According to r2SCAN meta-GGA, BaCoTe3 (space group P63/mmc) has a magnetic moment per atom of 0.00 μB per atom.
At the r²SCAN+rVV10 level, CrNbRuSe6 (space group C2/m) (remark: the magnetic order is undecided) shows a magnetic moment per atom of 0.26 μB per atom.
According to r2SCAN meta-GGA, Ruddlesden-Popper Ba2SnO4 (space group I4/mmm) has a magnetic moment per atom of 0.00 μB per atom.
At the r2SCAN meta-GGA level, Ba2La2NiAs4 (space group P21/c) (remark: the magnetic order is undecided) shows a magnetic moment per atom of 0.03 μB per atom.
According to r2SCAN meta-GGA, Sr3VSb3 (space group P21/c) has a magnetic moment per atom of 0.29 μB per atom.
At the r²SCANh level, ordered Ga0.5Al0.5Te (space group Cmc21) shows a magnetic moment per atom of 0.00 μB per atom.
According to r²SCAN+rVV10, ThZr2Se3S3 (space group P31m) has a magnetic moment per atom of 0.00 μB per atom.
At the r2SCAN meta-GGA level, Ba2CrRuO6 (space group P-3m1) shows a magnetic moment per atom of 0.00 μB per atom.
According to r²SCAN+U, Cr2O(PO4) (space group C2/c) has a magnetic moment per atom of 0.00 μB per atom.
Experimentally, Fe2N (ζ, Pbcn) has a saturation moment per atom of 0.033 μB. At the r2SCAN meta-GGA level, ε-Fe2N (space group P-31m) (remark: the magnetic order is undecided) shows a magnetic moment per atom of 0.63 μB per atom.
According to r2SCAN meta-GGA, KAu3GeS4 (space group P212121) has a magnetic moment per atom of 0.00 μB per atom.
According to HSEsol, CsTaSe3 (space group P63/mmc) has a magnetic moment per atom of 0.00 μB per atom.
According to r²SCAN+rVV10, Hf3O7 (space group C2/m) (remark: the magnetic order is undecided) has a magnetic moment per atom of 0.03 μB per atom.
At the r2SCAN meta-GGA level, Be4AlC2HS (space group P63mc) shows a magnetic moment per atom of 0.00 μB per atom.
According to r2SCAN meta-GGA, antifluorite Li2O has a magnetic moment per atom of 0.00 μB per atom.
At the r²SCAN+rVV10 level, Ni3CuCd4Zn4 (space group Amm2) shows a magnetic moment per atom of 0.00 μB per atom.
At the r2SCAN meta-GGA level, NbV4CrAu2 (space group P-4m2) (remark: the magnetic order is undecided) shows a magnetic moment per atom of 0.26 μB per atom.
According to r2SCAN meta-GGA, NbAuSn2 (space group Imma) has a magnetic moment per atom of 0.00 μB per atom.
According to r2SCAN meta-GGA, Mn3CoGe2 (space group P-6m2) has a magnetic moment per atom of 0.00 μB per atom.
According to r²SCAN+rVV10, Fe2SBr2 (space group Cm) has a magnetic moment per atom of 0.00 μB per atom.
According to r²SCAN+rVV10, SnMoO5 (space group Cc) has a magnetic moment per atom of 0.00 μB per atom.
At the r²SCAN+rVV10 level, MnSi2Bi (space group P-1) shows a magnetic moment per atom of 0.00 μB per atom.
According to r²SCAN+rVV10, CoHfS3 (space group P-3m1) has a magnetic moment per atom of 0.00 μB per atom.
At the r2SCAN meta-GGA level, CaCu5-type YFe5 shows a magnetic moment per atom of 2.02 μB per atom.